Simulation summary

Q: What does GGA-PBEsol give for the (100) face of AmOCl (P4/nmm, No. 129) (5.9 Å slab)?
A: The mean nearest-neighbour distance is 2.458 angstrom, the slab thickness between the outermost nuclei is 3.986 angstrom and the smallest interatomic separation is 2.189 angstrom.

Q: What does HSE give for substitutional Li on the Pd site (5-fold site) in Ca2Pd3AgSb4 (C222, No. 21) (1/9 substitution)?
A: The mean density of states in a window of roughly ±0.4 eV centred on E_F is 0.339 states/eV per atom.

Task: estimate the GGA-PBEsol result for MgLaInSiO6 (I-4, No. 82) (remark: doubtful: the cell and its end members may not have kept one structure).
Answer: energy of mixing ΔE_mix (reference states: MgLa2SiO6 and MgIn2SiO6, both in space group I4/m) 7.234 meV per atom

Q: What does r2SCAN-L give for the (110) face of Ti2MnIn (P4/mmm, No. 123) (8.5 Å slab)?
A: The mean density of states in a window of roughly ±0.2 eV centred on E_F is 0.714 states/eV per atom.

Task: estimate the LDA result for a neutral Au vacancy (10-fold site) in CaScAu4Al2 (R-3m) (32-atom cell, from the pure elements) (remark: doubtful: it includes the strain energy of another functional's geometry).
Answer: formation energy E_f 1.16 eV

Task: estimate the r2SCAN+rVV10 result for lautite (CuAsS).
Answer: mean density of states in a window of roughly ±0.4 eV centred on E_F 0.075 states/eV per atom

Q: What does MACE-MPA-0 (machine-learned potential) give for substitutional Sn on the Al site in SrNiAl2 (Cmcm, No. 63) (1/16 substitution)?
A: The substitution energy is -0.06 eV.

Q: What does r2SCAN+SOC give for the (100) face of Ir8Cu (I4/mmm, No. 139) (8.1 Å slab) (remark: doubtful: it includes the strain energy of another functional's geometry)?
A: The γ_surf is 3.01 J/m².

Q: What does r2SCAN+SOC give for substitutional Nb on the Ta site (site 2 of 4) in Ta4WC2N3 (P3m1, No. 156) (1/16 substitution)?
A: The mean density of states in a window of roughly ±0.4 eV centred on E_F is 0.273 states/eV per atom.

Task: estimate the PET-OMat-S+D3(BJ) (machine-learned potential) result for Mg2PbSiP4 (I-4, No. 82).
Answer: bulk modulus 65 GPa

Q: What does SevenNet-l3i5 (machine-learned potential) give for the (110) face of Ti3Ni5 (P4/mmm, No. 123) (4.3 Å slab)?
A: The γ_surf is 1.24 J/m².

Q: What does GGA-PBEsol give for the (110) face of CaAg2TeSe4 (Imma, No. 74) (11.3 Å slab)?
A: The γ_surf is 0.30 J/m².

Q: What does r²SCAN give for a neutral In vacancy (site 6 of 6) in In2NAs (P1) (24-atom cell) (remark: doubtful: the result may have an error that comes from the set-up or the analysis)?
A: The average nearest-neighbor outward relaxation at the defect site is 0.423 angstrom.

Task: estimate the GGA-PBEsol result for AgCo4MnTe7Se (R3m, No. 160).
Answer: E_form -0.16 eV per atom

Q: What does HISS give for GdAuCu4 (F-43m)?
A: The mean density of states in a window of roughly ±0.4 eV centred on E_F is 0.342 states/eV per atom, the degree of spin polarisation around E_F is -15.31 % and the max. atomic spin moment m_s is 7.108 μB.

Q: What does HSE06+D3 give for a two-dimensional (2D) nanosheet of Sn2S3Se (C2/m, No. 12) (1 monolayer)?
A: The calculated E_gap is 1.90 eV.

Q: What does HSE06+D3 give for a two-dimensional (2D) nanosheet of ReSTe (P-1, No. 2) (2 ML)?
A: The calculated direct gap E_g,dir is 1.599 eV.

Q: What does r²SCAN give for the (10-10) face of Nb2NiAl3 (P63/mmc, No. 194) (8.9 Å slab)?
A: The γ_surf is 2.25 J/m².

Q: What does r2SCAN+rVV10 give for the (100) face of CoCrAs2 (Pmn21, No. 31) (5.2 Å slab)?
A: The work function φ is 4.57 eV.

Task: estimate the r²SCAN result for InGaAl2BSb5 (Cm, No. 8).
Answer: calculated E_gap 0.28 eV

Task: estimate the r²SCAN result for Rb4HfTe4 (I-42m).
Answer: atomic volume 46.2 Å³/atom

Task: estimate the r2SCAN+SOC result for the (11-20) face of TiTa2NbMo4 (R-3m, No. 166) (11.3 Å slab) (remark: doubtful: it includes the strain energy of another functional's geometry).
Answer: γ_surf 2.67 J/m²

Q: What does GGA-PBEsol give for the (11-20) face of InAl3PAs3 (R3m, No. 160) (8.1 Å slab)?
A: The ionization potential is 5.39 eV.

Task: estimate the GGA-PBEsol result for the (100) surface of Pu2Rh2In (P4/mbm) (7.4 Å film).
Answer: work function φ 3.16 eV